We ran MACE-MPA-0 (machine-learned potential) on the (100) surface of Au2Ag (Pnma) (8.7 Å film) and found that its specific surface energy is 0.87 J m⁻².
We ran DFT-PBEsol on a TbCuSb2(101) slab (P4/nmm) (7.8-Å-thick slab) and found that its specific surface energy is 0.88 J m⁻².
We ran DFT-HSE06 on the (100) surface of YScAs (P4/nmm) (12.2 Å film) (remark: doubtful: it includes the strain energy of another functional's geometry) and found that its specific surface energy is 1.24 J m⁻².
We ran vdW-DF2 on the (0001) surface of MoPt3Ni3 (P63/m) (4.3 Å film) (remark: doubtful: it includes the strain energy of another functional's geometry) and found that its specific surface energy is 1.08 J m⁻².